First-principles data

I-42d MgGeAs2(100) on P63mc ZnO(10-10) was studied in r2SCAN+rVV10, where its work of interfacial separation equals 1.32 J/m2, its minimum interfacial distance equals 1.94 angstrom and its interfacial dipole energy equals 0.650 eV.

Within r2SCAN+rVV10, Pm-3m BaZrO3(110) on Fd-3m Gd2Ti2O7(110) is found to have a work of interfacial separation of 1.46 J/m2, a minimum interfacial distance of 1.80 angstrom and an interfacial dipole energy of 0.429 eV.

Within r2SCAN+rVV10, cubic NiAl (111) on top of tetragonal K2PdCl4 (100) (remark: this method failed a lab check: work of separation) is found to have a work of interfacial separation of 0.732 J/m2.

Within r2SCAN+rVV10, β-MoTe2 (001) on top of antifluorite Ir2P (110) is found to have a work of interfacial separation of 1.11 J/m2, a minimum interfacial distance of 2.59 angstrom and a CPD of -0.525 eV.

R-3m Bi2Te3(0001) on R-3m Bi4Te3(10-14) was studied in r2SCAN+rVV10, where its work of interfacial separation equals 0.277 J/m2, its minimum interfacial distance equals 3.43 angstrom and its interfacial dipole energy equals 0.245 eV.

Within r2SCAN+rVV10, Fd-3m Lu2Ti2O7(100) on F-43m BN(100) is found to have a work of interfacial separation of 3.16 J/m2 and a minimum interfacial distance of 1.44 angstrom.

body-centered cubic Li (100) on top of cubic YP (100) was studied in r2SCAN+rVV10, where its work of interfacial separation equals 1.08 J/m2, its minimum interfacial distance equals 2.33 angstrom and its CPD equals -1.03 eV.

Within r2SCAN+rVV10, cubic SrO (100) on top of 4H SiC (11-20) is found to have a work of interfacial separation of 1.86 J/m2, a minimum interfacial distance of 1.82 angstrom and an interfacial dipole energy of -5.43 eV.